Computed values

Task: estimate the r2SCAN+rVV10 result for C6H4Cl3CsN2O3 (P21/m).
Answer: average Cs Bader charge 0.91 e, average C Bader charge 0.67 e, average O Bader charge -1.27 e, average N Bader charge -1.29 e, average H Bader charge 0.54 e and average Cl Bader charge -0.22 e

Task: estimate the r2SCAN+U result for trigonal MoSnKF6 (P3).
Answer: electron effective mass m* 1.00 m_0

Task: estimate the DFT (r2SCAN) result for monoclinic Mn16SiC4 (C2/m).
Answer: d ln μ/d ln V of the magnetic moment μ 1.23 and K 108 GPa

Task: estimate the DFT (r2SCAN) result for the 119Sn Mössbauer parameters of hexagonal Sn2Zn3Ir2 (P63/mmc).
Answer: tin isomer shift referenced to SnO2 or CaSnO3 1.63 mm/s, ΔE_Q(Sn) 0.22 mm/s, EFG V_zz (Sn) -2.61 ×10²¹ V/m² and Sn quadrupolar asymmetry parameter η_Q 0.00